Simulation summary

r2SCAN+rVV10 with HSE06 band edges run on Fm-3m NaCl(100) on Fm-3m Na2S(111) finished: valence band offset of the film with respect to the substrate = -2.55 eV, conduction band offset of the film with respect to the substrate = 0.551 eV
r2SCAN+rVV10 with HSE06 band edges run on tetragonal ZrO2 (100) on top of CdCN2 (01-12) finished: valence band offset of the film with respect to the substrate = -1.57 eV, conduction band offset of the film with respect to the substrate = 0.528 eV
r2SCAN+rVV10 with HSE06 band edges run on CaF2 (110) on top of ZrSe3 (001) finished: valence band offset of the film with respect to the substrate = -3.07 eV, conduction band offset of the film with respect to the substrate = 5.47 eV
r2SCAN+rVV10 with HSE06 band edges run on PbS (100) on top of ZnTe (100) finished: valence band offset of the film with respect to the substrate = -0.173 eV, conduction band offset of the film with respect to the substrate = -1.76 eV
r2SCAN+rVV10 with HSE06 band edges run on WO3 (001) on top of TiO2 (112) [I41/amd] finished: valence band offset of the film with respect to the substrate = 0.0344 eV, conduction band offset of the film with respect to the substrate = -1.89 eV
r2SCAN+rVV10 with HSE06 band edges run on LiF (100) on top of Si (100), fit 3 finished: valence band offset of the film with respect to the substrate = -5.76 eV, conduction band offset of the film with respect to the substrate = 4.97 eV
r2SCAN+rVV10 with HSE06 band edges run on MgCl2 (0001) on top of rhombohedral MoS2 (0001) finished: valence band offset of the film with respect to the substrate = -3.27 eV, conduction band offset of the film with respect to the substrate = 2.33 eV
r2SCAN+rVV10 with HSE06 band edges run on NaCl (110) on top of RbAgO (100), fit 2 finished: valence band offset of the film with respect to the substrate = -2.36 eV, conduction band offset of the film with respect to the substrate = 1.44 eV
r2SCAN+rVV10 with HSE06 band edges run on SrF2 (111) on top of La2O2S (0001) finished: valence band offset of the film with respect to the substrate = -3.73 eV, conduction band offset of the film with respect to the substrate = 1.26 eV
r2SCAN+rVV10 with HSE06 band edges run on CaZrO3 (010) on top of CuScO2 (11-20) finished: valence band offset of the film with respect to the substrate = -2.05 eV, conduction band offset of the film with respect to the substrate = -0.0650 eV
r2SCAN+rVV10 with HSE06 band edges run on TiO2 (112) [I41/amd] on top of Cu2ZnGeS4 (001) finished: valence band offset of the film with respect to the substrate = -2.71 eV, conduction band offset of the film with respect to the substrate = -0.780 eV
r2SCAN+rVV10 with HSE06 band edges run on trigonal SiO2 (01-11) on top of TiO2 (100) [P42/mnm] finished: valence band offset of the film with respect to the substrate = -1.15 eV, conduction band offset of the film with respect to the substrate = 3.34 eV
r2SCAN+rVV10 with HSE06 band edges run on cubic ZnS (100) on top of hexagonal GaN (11-20) finished: valence band offset of the film with respect to the substrate = -0.305 eV, conduction band offset of the film with respect to the substrate = -0.100 eV
r2SCAN+rVV10 with HSE06 band edges run on Fm-3m LiF(100) on R-3m Bi2Se3(0001) finished: valence band offset of the film with respect to the substrate = -3.43 eV, conduction band offset of the film with respect to the substrate = 8.20 eV
r2SCAN+rVV10 with HSE06 band edges run on ZrS2 (0001) on top of Ba5Nb4O15 (0001) finished: valence band offset of the film with respect to the substrate = -0.670 eV, conduction band offset of the film with respect to the substrate = -3.10 eV
r2SCAN+rVV10 with HSE06 band edges run on BaF2 (111) on top of CsCuO (110) finished: valence band offset of the film with respect to the substrate = -5.91 eV, conduction band offset of the film with respect to the substrate = 0.742 eV